crystal	case	functional	remark	result
bare (110)-oriented rutile SnO₂ surface	etch step PF3(g) → F (on 1 Sn) + PF2 (on 1 O and 1 Sn) (PF3 breaking its P-F bond), 1.29 nm² surface cell	r²SCAN+rVV10	sensitive to the slab's thickness; charges from the smooth valence density	Bader charge QB (reacting Sn, TS) 2.60 e; Bader charge QB (reacting O, TS) -1.30 e; Bader charge QB (reacting P, TS) 2.30 e; Bader charge QB (reacting F, TS) -0.73 e
non-crystalline SiO₂ bearing 4.1 surface OH groups per nm²	reaction O-H* + O-Sn(OH)3* → (O)2Sn(OH)2* + H2O (condensation; following O-H* + SnCl4 → O-SnCl3* + HCl and then O-SnCl3* + H2O → O-SnCl2(OH)* + HCl and then O-SnCl2(OH)* + H2O → O-SnCl(OH)2* + HCl and then O-SnCl(OH)2* + H2O → O-Sn(OH)3* + HCl; the grafted Sn is bonded to one O and one OH of the surface), 1.45 nm² supercell	r²SCAN+rVV10	one patch of a glass that a learned potential made; charges from the smooth valence density	atoms-in-molecules (Bader) charge on the reacting tin in the activated complex 2.48 e; atoms-in-molecules (Bader) charge on the reacting hydrogen in the activated complex 0.66 e